Computed values

| crystal | space group | system | method | remark | WF [eV] |
|---|---|---|---|---|---|
| orthorhombic WReCo2P2 | #31 | (100) surface, 5.7 Å film | DFT (PBE) | - | 4.85 |
| ZrFePdSi2 | I-4m2 | (100) surface, 5.8 Å film | DFT (PBE) | doubtful | 4.39 |
| Co2NiSi6 | I4/mmm | (100) surface, 7.6 Å film | r2SCAN meta-GGA | - | 5.09 |
| ZrTaSnSe4S2 | - | two-dimensional (2D) nanosheet | DFT-LDA | - | 5.72 |